Calculated properties

According to HSE06-D3(BJ)//r²SCAN+rVV10 with a ωB97M-V cluster correction, the etch step (*O)2Si(CH3)2 + HF(g) + NH3(g) → (*O)SiF(CH3)2 + *OH + NH3(g) (HF breaking the Si-O back bond, with NH3 as the proton's relay) on amorphous SiO2 with 4.1 Si-CH3 per nm² (at the Si that starts bonded to O at 1.64, O at 1.65, C at 1.84 and C at 1.85 Å, whose 1.64 Å bond breaks, 1.45 nm² cell) (remark: not checked against measurements; a better way to the gas may need less; may include the release of crowding strain; one patch of a glass that a learned potential made; one site of one small amorphous model) has an E$_{des}$ of the gaseous product of 0.61 eV.